GGA-PBEsol predicts that Zn6TeS2Se3 (C2, No. 5) has a formation energy of -0.65 eV per atom.

GGA-PBE predicts that CuAgCo2 (P-6m2, No. 187) has a formation energy of 0.35 eV per atom.

SCAN gives NbZrSi4 (Amm2, No. 38) (remark: doubtful: it includes the strain energy of another functional's geometry) a formation energy of -0.48 eV per atom.

GGA-PBEsol gives CaCoOSe (Cmcm) a formation energy of -1.35 eV per atom.